First-principles data

formula; space group; system; theory; remark; result
(100) La₂HfVN₅ surface; Cmc2₁; La₂HfVN₅-terminated, with La₂HfVN₅ beneath, from the bulk band edges; HSE06; -; E_vac − E_CBM 2.10 eV
(01-11) Mg₃Ta₆O₁₁ surface; P-3m1; Mg-terminated, with Ta beneath; r2SCAN; -; WF 1.60 eV
(0001) Zr₆NiGa₂ surface; P-62m; Zr₃Ni-terminated, with Zr₃Ga₂ beneath; r2SCAN; -; WF 3.32 eV
Sr₂CoIrSi₂; P-4m2; -; r2SCAN+rVV10; -; calculated band gap including spin-orbit coupling 0.00 eV
La3Ni3Zn; Cmcm; Ni and Zn on each other's sites, charge: 0; r2SCAN; -; antisite pair formation energy (nearby sites) 0.35 eV
(111) C₁₂H₂₄MgO₂ surface; P-1; terminated by H (out of H₆C₃), with H, H₂C (out of H₈C₅), H₆C₄ (out of H₈C₅), H, H₅C₃ (out of H₆C₃) and HO beneath, from the bulk band edges; r2SCAN+rVV10; -; IP 3.75 eV
Li₂O₂; P-62m; missing Li atom, 3g site at fractional coordinates 0.64, 0, 0.5, in equilibrium with the competing phases the host would decompose into; r2SCAN with HSE06 band edges; further charges may be stable; formation energy (E_F = E_g/2) -0.18 eV
(100) YBi(AsO₄)₂ surface; I-4m2; terminated by 2 O, with YBiAs₂O₄ beneath, from the bulk band edges; r2SCAN; -; E_vac − E_CBM 3.45 eV
(211) ordered W₀.₈₇₅Mo₀.₁₂₅ surface; Im-3m; terminated by 4 W, with W₃Mo beneath; r2SCAN; -; WF 4.31 eV
(11-20) CsNiBr₃ surface; P6₃/mmc; Br-terminated, with CsNiBr beneath; r2SCAN+U+rVV10; -; "filled surface-state position with respect to the VB maximum 0.45 eV; directionally averaged tensile surface stress -0.1 N/m"
Sr₀.₇₅Ca₀.₂₅V₃O₇; Pnma; randomly substituted solid solution; r2SCAN+U; -; formation enthalpy -2.71 eV/atom
ZnGeAsP; Cc; Sb on Ge's site; HSE06; -; "charge-state transition level (+/0) referenced to the VBM 1.39 eV; charge-state transition level (+/0) under the CBM 0.21 eV; charge-state transition level (0/-) referenced to the VBM 1.58 eV; charge-state transition level (0/-) under the CBM 0.03 eV"